According to HSE06@PBE, a (10-10) slab of lutetium(III) fluoride (LuF3) (P-3m1) (6.6-Å-thick slab) has an ionisation energy of 11.40 eV.